First-principles data

Within r²SCAN, Ti2Be2Ge (Cmmm) is found to have a mass density of 4.87 g/cm^3, an energy relative to the most stable decomposition products of 109 meV atom⁻¹, an E_coh per atom of 4.56 eV per atom and a D(EF) of 0.40 per eV per atom.
Within HSE, titanium nitride fluoride (I41md) is found to have a computed lowest direct bandgap of 3.33 eV.
Nb6RhPd (Pm-3) was studied in r2SCAN+rVV10, where its mass density equals 9.34 g/cm^3, its energy relative to the most stable decomposition products equals 13 meV atom⁻¹, its E_coh per atom equals 6.60 eV per atom and its D(EF) equals 0.82 per eV per atom.
RbLiPb2Te3 (R3m) was studied in an optimally tuned hybrid (PBE-based, with a spin-orbit correction), where its computed smallest vertical gap minus fundamental gap at the optimally tuned hybrid level equals 0.03 eV.
Within r²SCAN, PbZnGeSe4 (I222) is found to have an atomic volume of 26.6 Å3/atom.
WB2Se3S (P3m1) (carriers: holes) was studied in PBEsol, with HSE06's band energies, where its full-matrix-element hole mobility along the axis where it is largest equals 1200 cm² V⁻¹ s⁻¹, its μh (basal plane) equals 1200 cm² V⁻¹ s⁻¹, its μp ∥ c (uniaxial crystal) equals 31 cm² V⁻¹ s⁻¹, its hole mobility weighted by the density-of-states effective mass to the power 3/2 equals 750 cm² V⁻¹ s⁻¹, its hole momentum relaxation time equals 280 fs and its absolute value of the Seebeck coefficient S at p = 10¹⁸ cm⁻³ (p-type, same model) equals 420 μV/K.
Within HSE, ThSeS (Pnma) is found to have a computed bandgap energy of 1.16 eV.
Within HSE, NaAgSc2O4 (P-3m1) is found to have a computed bandgap energy of 4.21 eV.